First-principles data

- Hf4ZrSnS12, sheet: GGA-PBEsol average nearest-neighbor distance 2.530 Å, thickness between the outermost atoms 2.933 Å, cell parameter a 7.225 Å, b 9.559 Å, mean distance d_avg of the 6 nearest atoms from the Zr site 2.556 Å